crystal; symmetry; system; method; remark; result; expt.
Rb6OCl4; R-3c; -; r²SCAN; -; formation energy per atom -1.92 eV atom⁻¹; -
Zr4SiCN4; P3m1; -; r²SCAN; -; "D_calc 6.45 g/cc; E_coh per atom 6.94 eV atom⁻¹; N(EF) 0.141 per eV per atom"; -
Hf2Se; P6_3/mmc; -; r²SCAN; -; "D_calc 11.56 g/cc; E_hull (compound itself excluded from the hull) -43 meV atom⁻¹; E_coh per atom 6.02 eV atom⁻¹; N(EF) 0.35 per eV per atom"; -
YPbGe2; Cmcm; -; LDA; -; net magnetic moment μ 0.00 μ_B/atom; -
LiMgZn2GaO5; C2; -; r²SCAN; -; formation energy per atom -2.10 eV atom⁻¹; -
(H3O)2(NO2)(NO3)3; P2_1; -; r2SCAN+rVV10; -; volume per atom 10.1 Å³/atom; -
ordered Mg0.75Cd0.25Sc2Se4; P-4m2; -; r2SCAN+rVV10; -; net magnetic moment μ 0.00 μ_B/atom; -
PbTiO3; R-3; -; r2SCAN+U+rVV10; -; "D_calc 6.60 g/cc; E_hull (compound itself excluded from the hull) 41 meV atom⁻¹"; PbTiO3 (macedonite, tetragonal perovskite, P4mm): density 7.82 g/cm³
Ru4Pt2Ga7; I4/mmm; -; r²SCAN; -; formation energy per atom -0.44 eV atom⁻¹; -
Hf2ZrTi2Os5Ir5Al5; C2; (123) surface; r²SCAN; may be polar; surface energy 2.72 J/m2; -
hexagonal GaTe; P6_3/mmc; -; r2SCAN+rVV10; -; "D_calc 5.38 g/cc; E_coh per atom 3.18 eV atom⁻¹"; GaTe (monoclinic, C2/m): density 5.44 g/cm³
CsPt4Si4; I4/m; -; r²SCAN; -; incompressibility 105 GPa; -